{"formula": "Ir2PdSi2", "sg": "P4/mbm", "case": "neutral Pd vacancy, 40-atom cell", "xc": "r2SCAN+SOC", "electronic DOS in a window of about ±0.4 eV centered on the Fermi energy [states/eV per atom]": 0.313}
{"formula": "MoSe₈TaW₂", "sg": "Cm, No. 8", "xc": "rVV10", "electronic DOS in a window of about ±0.4 eV centered on the Fermi energy [states/eV per atom]": 0.312}